Computed values

crystal; symmetry; system; method; computed electronic band gap [eV]
Y2GeO5; Cmc21; +1% biaxial strain in the (001) plane; HSE; 3.89
ZnCd₂Te₃; Cmc2₁; -; HSE; 1.75